DFT results

Si2GeC in P-4m2, No. 115 / HSE06 / theoretical band gap: 0.00 eV
YPt6B2 in P6/mmm / mBEEF / theoretical band gap: 0.00 eV
Sn2Pb3Se6 in C2 / PBEsol (remark: without LO-TO splitting) / highest-frequency Γ mode without LO–TO splitting: 159 cm⁻¹
HfPtS2Se2 in P-3m1, No. 164 / HSE12 / theoretical band gap: 1.24 eV
MgTiAu2Si2 in P-6m2, No. 187 / r²SCAN / density of electronic states g(E) within roughly 0.2 eV on either side of the Fermi level: 0.287 states/eV per atom / spin polarization near the Fermi level: 39.91 % / largest atomic spin magnetic moment: 0.304 Bohr magnetons
Ba2SiGeSe6 in C2, No. 5 / MACE-MPA-0+D3(BJ) (machine-learned potential) / mean atomic volume: 29.2 Å3/atom
Au2GeSSe2 in Cmc21, No. 36 / HSE06 (remark: doubtful: it relaxed to a cell whose proportions differ from the given one's by over 8%) / mean atomic volume: 30.5 Å3/atom
MgPb2SSe2 in P-3m1, No. 164 / WC / CBM effective mass: 0.24 mₑ